Calculated properties

clean Mo(110) surface after addition of 21.5 F/nm², recoil ejection of F from the surface, F recoil perpendicular to and away from the surface, outermost site, 1 F–Mo surface bond, cell area 0.84 nm², 0 K by r2SCAN => length of its F-Mo bond to the surface (before the kick) 1.85 Å, Bader charge of the kicked F (before the kick) -0.49 e, mean Bader charge of the Mo bonded to it (before the kick) 2.67 e